Computed values

r²SCAN+rVV10 run on Pm-3m MgAg(100) on I4/m Ti4O5(001) finished: work of separation (WoS) = 1.21 J/m2, d_min (film–substrate) = 2.56 angstrom, Φ(film) − Φ(substrate) = 2.17 eV
r²SCAN+rVV10 run on cubic NbRuSb(110)/cubic GeTe(110) finished: work of separation (WoS) = 2.02 J/m2, d_min (film–substrate) = 2.53 angstrom, potential step due to the interface dipole = -0.322 eV